crystal	symmetry	case	functional	remark	result
ordered Mo0.25W0.75Te2	-	sheet	revPBE	-	near-Fermi-level density of states (DOS, window half-width ≈ 0.4 eV) 0.233 states/eV per atom
AlCu	P-6m2	(11-20) surface, 9.8 Å film	rSCAN	-	near-Fermi-level density of states (DOS, window half-width ≈ 0.2 eV) 0.278 states/eV per atom
(11-20) hexagonal BaAlSi surface	P-6m2, hexagonal	film 6.4 angstroms in thickness	r2SCAN meta-GGA	doubtful	near-Fermi-level density of states (DOS, window half-width ≈ 0.2 eV) 0.395 states/eV per atom
gold	-	(311) film, thickness ≈ 9 Å, Pt substituted for the outermost Au	r2SCAN meta-GGA	-	near-Fermi-level density of states (DOS, window half-width ≈ 0.2 eV) 0.498 states/eV per atom